Computed values

Formula & System & Method & Shortest Mg-Al distance from the solute [Å] & Shortest Mg-Sc distance from the solute [Å] & Bader charge of the Mg solute [e] & Voronoi volume of the Mg solute [Å³] \\
\hline
Mg atom occupying one Sc site at a Σ11 (113)/[1$\bar{1}$0] symmetric tilt grain boundary in Cu3Au-type Al$_3$Sc & most stable site, one solute atom per 1.11 nm² & r2SCAN meta-GGA & 2.82 & 2.88 & 1.50 & 18.1 \\